Simulation summary

With r2SCAN+rVV10, we obtain for Sc adatom on a free-standing 1T-HfSe<sub>2</sub> monolayer with a nearest-neighbour Se divacancy across the layer, one vacancy in the top and one in the bottom face (as adsorbed) (remark: the spin state depends on the k-mesh) a Hirshfeld spin population of Sc, N↑ − N↓ of 0.56 μB and a total magnetization of 1 μB.
Calculations on a C atom (bonded to H, N and 2 C; one of 2 alike) of intact adsorbed SiH3(NiPr2) on bare Ge(100) in the p(2×2) buckled-dimer reconstruction (surface concentration Γ = 0.78 nm⁻²) with r2SCAN ΔSCF on r2SCAN+rVV10 geometries (remark: not checked against measurements) yield a core-level C 1s binding-energy shift (relative to C bonded to H, N and 2 C in gaseous SiH3(NiPr2)) of -0.34 eV, an initial-state part of the C 1s shift (relative to C bonded to H, N and 2 C in gaseous SiH3(NiPr2)) of 0.99 eV and a final-state (screening) part of the C 1s shift (relative to C bonded to H, N and 2 C in gaseous SiH3(NiPr2)) of -1.33 eV.
With r2SCAN-D4/SMD//B3LYP-D4 with 12 explicit outer waters, we obtain for aqueous dissociation ([Cr(C<sub>2</sub>H<sub>7</sub>O<sub>7</sub>P<sub>2</sub>)(H<sub>2</sub>O)<sub>5</sub>]^2+ = [Cr(C<sub>2</sub>H<sub>6</sub>O<sub>7</sub>P<sub>2</sub>)(H<sub>2</sub>O)<sub>4</sub>]^+ + H<sub>2</sub>O + H^+) (ligand, in any protonation state: 1-hydroxyethane-1,1-diphosphonate) (remark: the same calculation in ωB97M-V/SMD missed its lab check; the method's mean absolute error on like measurements is 2.6 log units) a pK_a at 25 °C of -2.5.
Calculations on the band of the torsion of CH3 bonded to C (the lower in wavenumber of 2 such; one mode per cell) at the reacting site after the step SiH3(NiPr2) → SiH3* + NiPr2* on adsorbate-free Ru(0001) (1.0 nm² per periodic cell) with rev-vdW-DF2 (remark: such values missed their lab check in r2SCAN+rVV10; the product may have lower forms) yield a harmonic vibrational frequency of 307 cm^-1.